Compound, Space group, System, Method, Remark, Initial-state In 3d binding-energy shift from the perfect crystal (one atom 5.2 Å from the defect's centre) [eV], Initial-state Ga 2p binding-energy shift from the perfect crystal (one atom 5.9 Å from the defect's centre) [eV]
CuAu-I ordered InGaAs2, P-4m2, "Sn on In's site next to a vacancy of As, In and Ga in alternate (001) planes (the real alloy is mostly random), charge 0", DFT (r2SCAN), "such values missed their lab check, which had only other elements; one k-point can split like atoms by about 0.3 eV", -0.17, -0.17